DFT results

the gas-phase reaction Y(NCO)3 → Y(NCO)2 + NCO by a collision-limit estimate on ωB97M(2)//PBE0-D3(BJ) (remark: not checked against measurements) => log10 k_∞ (s⁻¹), upper bound, 200 °C -37.5, log10 k_∞ (s⁻¹), upper bound, 300 °C -27.7, log10 k_∞ (s⁻¹), upper bound, 400 °C -20.7
gas-phase reaction CHBr3 → CHBr2 + Br by a collision-limit estimate on ωB97M(2)//PBE0-D3(BJ) (remark: not checked against measurements) => log10 k_∞ (s⁻¹), upper bound, 200 °C -10.4, log10 k_∞ (s⁻¹), upper bound, 300 °C -5.5, log10 k_∞ (s⁻¹), upper bound, 400 °C -2.1
gas-phase reaction ScCp2(NEt2) → ScCp2 + NEt2 by a collision-limit estimate on r2SCAN-D4//PBE0-D3(BJ) (remark: not checked against measurements) => log10 k_∞ (s⁻¹), upper bound, 200 °C -10.7, log10 k_∞ (s⁻¹), upper bound, 300 °C -5.2, log10 k_∞ (s⁻¹), upper bound, 400 °C -1.4
gas-phase reaction Hf(NMe2)3 → Hf(NMe2)2 + NMe2 by a collision-limit estimate on PBE0-D3(BJ) (remark: not checked against measurements) => log10 k_∞ (s⁻¹), upper bound, 200 °C -20.3, log10 k_∞ (s⁻¹), upper bound, 300 °C -13.4, log10 k_∞ (s⁻¹), upper bound, 400 °C -8.6
gas-phase reaction ZrCp(OiPr)3 → ZrCp(OiPr)2 + OiPr by a collision-limit estimate on ωB97M-V//PBE0-D3(BJ) (remark: not checked against measurements) => log10 k_∞ (s⁻¹), upper bound, 200 °C -29.7, log10 k_∞ (s⁻¹), upper bound, 300 °C -20.9, log10 k_∞ (s⁻¹), upper bound, 400 °C -14.8
gas-phase reaction [Sr(OtBu)2]2 → 2 Sr(OtBu)2 by a collision-limit estimate on PBE0-D3(BJ) (remark: not checked against measurements) => log10 k_∞ (s⁻¹), upper bound, 200 °C -6.2, log10 k_∞ (s⁻¹), upper bound, 300 °C -1.2, log10 k_∞ (s⁻¹), upper bound, 400 °C 2.2
the gas-phase reaction FeCpMe(CO)2 → FeCp(CO)2 + Me by a collision-limit estimate on ωB97M(2)//PBE0-D3(BJ) (remark: not checked against measurements; far from the other functionals) => log10 k_∞ (s⁻¹), upper bound, 200 °C -7.9, log10 k_∞ (s⁻¹), upper bound, 300 °C -3.2, log10 k_∞ (s⁻¹), upper bound, 400 °C 0.1
the gas-phase reaction Ti(NHtBu)(NMe2)3 → Ti(NMe2)3 + NHtBu by a collision-limit estimate on CCSD(T)//PBE0-D3(BJ) (remark: not checked against measurements) => log10 k_∞ (s⁻¹), upper bound, 200 °C -21.4, log10 k_∞ (s⁻¹), upper bound, 300 °C -14.2, log10 k_∞ (s⁻¹), upper bound, 400 °C -9.1
the gas-phase reaction SiCl3(NHtBu) → SiCl3 + NHtBu by a collision-limit estimate on ωB97M(2)//PBE0-D3(BJ) (remark: not checked against measurements) => log10 k_∞ (s⁻¹), upper bound, 200 °C -29.1, log10 k_∞ (s⁻¹), upper bound, 300 °C -20.5, log10 k_∞ (s⁻¹), upper bound, 400 °C -14.4
gas-phase reaction SnCl3(hmds) → SnCl3 + hmds, hmds: bis(trimethylsilyl)amido by a collision-limit estimate on ωB97M-V//PBE0-D3(BJ) (remark: not checked against measurements) => log10 k_∞ (s⁻¹), upper bound, 200 °C -15.3, log10 k_∞ (s⁻¹), upper bound, 300 °C -9.0, log10 k_∞ (s⁻¹), upper bound, 400 °C -4.5
gas-phase reaction SeCl(SMe) → SeCl + SMe by a collision-limit estimate on ωB97M(2)//PBE0-D3(BJ) (remark: not checked against measurements) => log10 k_∞ (s⁻¹), upper bound, 200 °C -9.2, log10 k_∞ (s⁻¹), upper bound, 300 °C -4.6, log10 k_∞ (s⁻¹), upper bound, 400 °C -1.4
the gas-phase reaction [Li(OiPr)]2 → 2 Li(OiPr) by a collision-limit estimate on CCSD(T)//PBE0-D3(BJ) (remark: not checked against measurements) => log10 k_∞ (s⁻¹), upper bound, 200 °C -7.6, log10 k_∞ (s⁻¹), upper bound, 300 °C -2.9, log10 k_∞ (s⁻¹), upper bound, 400 °C 0.4
gas-phase reaction Hf(MeCp)Br3 → Hf(MeCp)Br2 + Br by a collision-limit estimate on r2SCAN-D4//PBE0-D3(BJ) (remark: not checked against measurements) => log10 k_∞ (s⁻¹), upper bound, 200 °C -28.7, log10 k_∞ (s⁻¹), upper bound, 300 °C -20.7, log10 k_∞ (s⁻¹), upper bound, 400 °C -15.1
gas-phase reaction Fe(C6H6)(cod) → Fe(C6H6) + cod, cod: 1,5-cyclooctadiene by a collision-limit estimate on ωB97M(2)//PBE0-D3(BJ) (remark: not checked against measurements; the functionals disagree widely; far from the other functionals) => log10 k_∞ (s⁻¹), upper bound, 200 °C -24.4, log10 k_∞ (s⁻¹), upper bound, 300 °C -16.6, log10 k_∞ (s⁻¹), upper bound, 400 °C -11.0
gas-phase reaction InFCl2 → InFCl + Cl by a collision-limit estimate on CCSD(T)//PBE0-D3(BJ) (remark: not checked against measurements) => log10 k_∞ (s⁻¹), upper bound, 200 °C -21.8, log10 k_∞ (s⁻¹), upper bound, 300 °C -15.0, log10 k_∞ (s⁻¹), upper bound, 400 °C -10.2
gas-phase reaction AlMe2Cl(PH3) → AlMe2Cl + PH3 by a collision-limit estimate on CCSD(T)//PBE0-D3(BJ) (remark: not checked against measurements; at the collision or kT/h limit) => log10 k_∞ (s⁻¹), upper bound, 400 °C 13.1
gas-phase reaction SnMe3Br → SnMe2Br + Me by a collision-limit estimate on PBE0-D3(BJ) (remark: not checked against measurements) => log10 k_∞ (s⁻¹), upper bound, 200 °C -12.1, log10 k_∞ (s⁻¹), upper bound, 300 °C -6.7, log10 k_∞ (s⁻¹), upper bound, 400 °C -2.9
gas-phase reaction AlMe2(CH2tBu) → AlMe2 + CH2tBu by a collision-limit estimate on ωB97M-V//PBE0-D3(BJ) (remark: not checked against measurements) => log10 k_∞ (s⁻¹), upper bound, 200 °C -18.0, log10 k_∞ (s⁻¹), upper bound, 300 °C -11.4, log10 k_∞ (s⁻¹), upper bound, 400 °C -6.8
gas-phase reaction TaEt4 → TaEt3 + Et by a collision-limit estimate on ωB97M-V//PBE0-D3(BJ) (remark: not checked against measurements; a ground state's spin is unsure) => log10 k_∞ (s⁻¹), upper bound, 200 °C -11.9, log10 k_∞ (s⁻¹), upper bound, 300 °C -6.4, log10 k_∞ (s⁻¹), upper bound, 400 °C -2.6
gas-phase reaction Ta(CH2Ph)Cl4 → TaCl4 + CH2Ph by a collision-limit estimate on r2SCAN-D4//PBE0-D3(BJ) (remark: not checked against measurements) => log10 k_∞ (s⁻¹), upper bound, 200 °C 0.8, log10 k_∞ (s⁻¹), upper bound, 300 °C 4.2, log10 k_∞ (s⁻¹), upper bound, 400 °C 6.5
gas-phase reaction MoCl5(SMe2) → MoCl5 + Me2S by a collision-limit estimate on ωB97M(2)//PBE0-D3(BJ) (remark: not checked against measurements) => log10 k_∞ (s⁻¹), upper bound, 200 °C 8.6, log10 k_∞ (s⁻¹), upper bound, 300 °C 10.3, log10 k_∞ (s⁻¹), upper bound, 400 °C 11.5
the gas-phase reaction B(NMe2)2(OH) → B(NMe2)2 + OH by a collision-limit estimate on r2SCAN-D4//PBE0-D3(BJ) (remark: not checked against measurements) => log10 k_∞ (s⁻¹), upper bound, 200 °C -43.4, log10 k_∞ (s⁻¹), upper bound, 300 °C -32.6, log10 k_∞ (s⁻¹), upper bound, 400 °C -25.1
gas-phase reaction Si(CF3)Cl3 → Si(CF3)Cl2 + Cl by a collision-limit estimate on ωB97M(2)//PBE0-D3(BJ) (remark: not checked against measurements) => log10 k_∞ (s⁻¹), upper bound, 200 °C -33.5, log10 k_∞ (s⁻¹), upper bound, 300 °C -24.6, log10 k_∞ (s⁻¹), upper bound, 400 °C -18.3
gas-phase reaction Zr(SMe)4 → Zr(SMe)3 + SMe by a collision-limit estimate on ωB97M-V//PBE0-D3(BJ) (remark: not checked against measurements) => log10 k_∞ (s⁻¹), upper bound, 200 °C -20.3, log10 k_∞ (s⁻¹), upper bound, 300 °C -13.5, log10 k_∞ (s⁻¹), upper bound, 400 °C -8.7